* Ta8AlGaGe2 (#89), ε_biax = +2.4% in the (001) plane, all other strains zero: HISS+SOC density of states within about 0.4 eV of the Fermi energy 0.397 states/eV per atom, energy difference ΔE with respect to the unstrained lattice 30.17 meV per atom, average of the two in-plane principal stresses (tension taken as positive) 11.40 GPa
* W3VSe4Te4 (Pmm2): rVV10 density of states within about 0.4 eV of the Fermi energy 0.348 states/eV per atom, arithmetic mean of the Voigt and Reuss shear moduli 27.90 GPa, Young's modulus E in the Hill approximation 69.07 GPa, ν_VRH 0.238
* LaYBiSe (#8): rVV10 density of states within about 0.4 eV of the Fermi energy 0.473 states/eV per atom
* CoSn4 (Ccce): HSE06 density of states within about 0.4 eV of the Fermi energy 0.293 states/eV per atom
* Ni5AuSn6 (#148), (0001) plane strained biaxially by -2.25%: HSE06 density of states within about 0.4 eV of the Fermi energy 0.350 states/eV per atom, energy difference ΔE with respect to the unstrained lattice 5.991 meV per atom, average of the two in-plane principal stresses (tension taken as positive) -1.690 GPa
* Pt4Rh6LiAu (#139): AM05 density of states within about 0.4 eV of the Fermi energy 1.379 states/eV per atom
* YRh (P21/m): r²SCAN density of states within about 0.4 eV of the Fermi energy 0.397 states/eV per atom, highest Gamma-point phonon wavenumber of the calculated cell 175.2 cm⁻¹
* In2Ga3P3TeSe2 (Pmm2): SCAN density of states within about 0.4 eV of the Fermi energy 0.052 states/eV per atom